{"formula": "amorphous Ga40Sn40In20 oxide", "xc": "r²SCAN+rVV10", "remark": "a learned potential made the glass", "density [g/cm³]": 6.23}
{"formula": "Se-Ge-Si-Te glass (22 at.% Ge, 14 at.% Si and 12 at.% Te, balance Se)", "xc": "r²SCAN with HSE06's shift", "remark": "a learned potential made the glass; this method failed a lab check: Tauc gap, between like materials", "calculated Tauc gap [eV]": 1.345}
{"formula": "Al2O3 glass", "case": "bromine interstitial, site-averaged", "xc": "DFT-HSE06", "remark": "this method missed its lab check; a learned potential made the glass", "vertical level above valence band (charge +1 to 0) [eV]": 5.25, "vertical level below conduction band (charge +1 to 0) [eV]": 0.22, "vertical level above valence band (charge 0 to -1) [eV]": 3.61, "vertical level below conduction band (charge 0 to -1) [eV]": 1.86}
{"formula": "amorphous Si62Al20La18 oxide", "xc": "DFT-r2SCAN", "remark": "a learned potential made the glass", "static dielectric constant": 8.879}
{"formula": "Te-Ge glass (31 at.% Ge, balance Te)", "xc": "r²SCAN+rVV10", "remark": "a learned potential made the glass", "harmonic heat capacity (500 K) [J/(g K)]": 0.223, "harmonic heat capacity (600 K) [J/(g K)]": 0.224}
{"formula": "hafnium yttrium oxide glass (Hf0.7Y0.3O1.85)", "xc": "r²SCAN+rVV10", "remark": "a learned potential made the glass", "harmonic heat capacity (500 K) [J/(g K)]": 0.353, "harmonic heat capacity (600 K) [J/(g K)]": 0.364}
{"formula": "(Al0.5B0.5)2O3 glass", "xc": "DFT-r2SCAN", "remark": "a learned potential made the glass", "static dielectric constant": 6.185}
{"formula": "Se-As-Ge-S glass (29 at.% As, 18 at.% Ge and 18 at.% S, balance Se)", "xc": "r²SCAN with HSE06's shift", "remark": "a learned potential made the glass", "refractive index at 1550 nm": 2.680}